SrPt3Au2 (space group P6/mmm) / DFT-r2SCAN / electronic DOS at the Fermi energy: 0.51 per eV per atom
TaO2 (space group P21/c) / DFT-r2SCAN / energy offset between the first and second valence bands: 0.38 eV
Ac2O6Pu (space group Pnnm, No. 58) / r2SCAN shifted to the HSE06 gap / refractive index at 589 nm for light polarized along a: 1.98 / refractive index for 589 nm light polarised parallel to the b-axis: 1.91 / real part of the refractive index for E ∥ c at 589 nm: 1.93
Al2LaSiZn (space group I4mm, No. 107) / DFT-r2SCAN / modulus of rigidity (G): 43.4 GPa / tensile modulus: 111 GPa / Poisson's ratio ν: 0.28 / mass density: 4.90 g/cm³ / bulk modulus: 84.6 GPa / universal anisotropy: 0.64